Simulation summary

Task: estimate the GLLB-SC result for NaGaSi2O6 (No. 15) (+2.25% axial strain along [100] at fixed cross-section).
Answer: calculated smallest direct gap 6.936 eV

Task: estimate the PBE result for KAgSnF6 (F-43m).
Answer: calculated smallest direct gap 1.674 eV

Task: estimate the PBE0 result for ordered In0.25Ga0.75S (No. 156).
Answer: calculated smallest direct gap 2.864 eV

Q: What does PBE+D3(BJ) give for Ga2SeS (R3m)?
A: The calculated smallest direct gap is 1.111 eV.

Task: estimate the LDA result for ordered WSe1.5Te0.5 (No. 156) (+3% equibiaxial strain in (0001)).
Answer: calculated smallest direct gap 0.769 eV

Q: What does BLYP give for ordered Si0.5Ge2.5N4 (No. 6) (+1.5% equibiaxial strain in (001))?
A: The calculated smallest direct gap is 2.428 eV.

Q: What does r2SCAN+D3(BJ) give for SnSSe (P3m1) (-2.4% biaxial strain in the (0001) plane)?
A: The calculated smallest direct gap is 1.015 eV.

Task: estimate the BLYP result for BaCaTi2O6 (No. 25).
Answer: calculated smallest direct gap 2.758 eV

Task: estimate the PBE result for K2TaNbO6 (No. 123) (under uniaxial strain of -2.4% in the [001] direction).
Answer: calculated smallest direct gap 2.023 eV

Task: estimate the LDA result for LaTaO4 (P-4m2).
Answer: calculated smallest direct gap 2.784 eV

Task: estimate the HSE06 result for cubic Li3Bi.
Answer: calculated smallest direct gap 1.699 eV

Q: What does PBEsol give for CdZnMo2O8 (No. 3) ((100) plane strained biaxially by +1.6%, remaining dimensions unchanged)?
A: The calculated smallest direct gap is 2.302 eV.

Task: estimate the HSE06+D3(BJ)-ATM result for Y2Sc3Al2InN8 (No. 25) (applied [100]–[010] shear of +5.4%).
Answer: calculated smallest direct gap 1.615 eV

Task: estimate the PBE result for Cd2In3GaO8 (No. 166) ((0001) plane strained biaxially by +1.6%, remaining dimensions unchanged).
Answer: calculated smallest direct gap 0.820 eV

Task: estimate the revPBE+SOC result for CsTlBr2 (No. 164).
Answer: calculated smallest direct gap 3.307 eV

Task: estimate the PBE result for a two-dimensional (2D) nanosheet of PbO (strained +1.5% along both in-plane axes).
Answer: calculated smallest direct gap 2.264 eV

Q: What does HSEsol give for Pb6SSe5 (No. 12)?
A: The calculated smallest direct gap is 0.820 eV.

Task: estimate the PBE result for Sb4Ga3BN8 (No. 6).
Answer: calculated smallest direct gap 0.733 eV

Q: What does HSE06 give for a two-dimensional (2D) nanosheet of Mg2SnBr6?
A: The calculated smallest direct gap is 4.040 eV.

Q: What does PBEsol give for Ba4HfO6 (No. 167) (under uniaxial strain of +1% in the [0001] direction)?
A: The calculated smallest direct gap is 3.129 eV.

Q: What does PBE give for KNaP2O6 (No. 146)?
A: The calculated smallest direct gap is 4.724 eV.

Q: What does HSE06@PBE give for BaAl2ZrO6 (No. 155)?
A: The calculated smallest direct gap is 5.038 eV.

Q: What does WC give for ordered Sn0.5Si0.5O2 (No. 65)?
A: The calculated smallest direct gap is 1.731 eV.

Q: What does PBE0 give for WMoSe3Te (No. 156)?
A: The calculated smallest direct gap is 1.852 eV.